First-principles data

CHCHCHCHCCC* → CCHCHCHCCC* + H* on Mo(110); rev-vdW-DF2; C-H distance in the transition state (breaking bond): 1.55 Å; magnitude of the transition state's imaginary frequency (rigid slab): 1019 cm-1; net Bader charge on the adsorbate in the transition state: -2.67 e; zero-point correction to the forward barrier: -0.12 eV